DFT results

We ran r2SCAN+rVV10 on monoclinic MgPb3Sn2Te6 (space group C2/m, No. 12) and found that its conduction-band effective mass is 0.20 m_e.
We ran DFT (r2SCAN) on monoclinic ordered Sc0.5Al0.5YN2 (space group P2/m, No. 10) (remark: doubtful) and found that its conduction-band effective mass is 0.29 m_e.
When tetragonal ordered CaS0.2Te0.8 (space group I-4m2, No. 119) is calculated with DFT (LDA), the conduction-band effective mass is 0.43 m_e.
When hexagonal YHI2 (space group P63/mmc, No. 194) is calculated with HSE06+D3(BJ), the conduction-band effective mass is 0.72 m_e.